| Crystal | Symmetry | Functional | Color coordinate L* | a* coordinate in CIELAB color space | b* value | CIELAB chroma C* |
|---|---|---|---|---|---|---|
| Ru₄Al₃Si | P4/mmm | r2SCAN | 58 | 6 | -14 | 15 |
| Nb₁₂PtGa₃ | Pmmm | r2SCAN | 83 | 0.00 | 5 | 5 |